Simulation summary

Crystal & Space group & Case & Functional & Atomic volume [Å³/atom] \\
\hline
MgAl$_{10}$O$_{16}$ & R3m & -0.8% [1$\bar{1}$00] uniaxial strain & PET-OMAD-S (machine-learned potential) & 9.3 \\